Computed values

| Formula | Symmetry | Functional | Result |
|---|---|---|---|
| orthorhombic Lu₂Ni₃B₆ | Cmmm | r²SCAN | NN B–B separation 1.71 Å; nearest-neighbour bond length d(Ni–B) 2.10 Å; nearest-neighbour bond length d(Lu–B) 2.68 Å |
| monoclinic Sr₃Ca₅Mn₇TiO₂₄ | Cm | r²SCAN+U | nearest-neighbour bond length d(Mn–O) 1.86 Å; nearest-neighbour bond length d(Ti–O) 1.89 Å; nearest-neighbour bond length d(Ca–O) 2.35 Å; nearest-neighbour bond length d(Sr–O) 2.52 Å |